Computed values

When ZnLiBS3 [Cc] is calculated with r2SCAN meta-GGA, the incompressibility is 43 GPa.
We ran r2SCAN meta-GGA on the (110) surface of Ac2MgO4 [I4/mmm] and found that its E_surf is 1.21 J/m².
We ran r2SCAN+U, harmonic on VGaO4 [P3_121] (element: V) and found that its lowest ω_opt(Γ) (r2SCAN+U, < 0 if imaginary) is 31 cm^-1, its highest Γ-point phonon frequency without LO-TO splitting (r2SCAN+U) is 995 cm^-1, its min ωph(q) over cell-doubling q (r2SCAN+U, < 0 if imaginary) is 25 cm^-1 and its maximum phonon frequency ω_max calculated with r²SCAN+U is 1005 cm^-1.
When CuHg2CdGaTe5 [C2221] is calculated with r2SCAN+rVV10, the elastic shear modulus is 17 GPa and the modulus of elasticity is 46 GPa.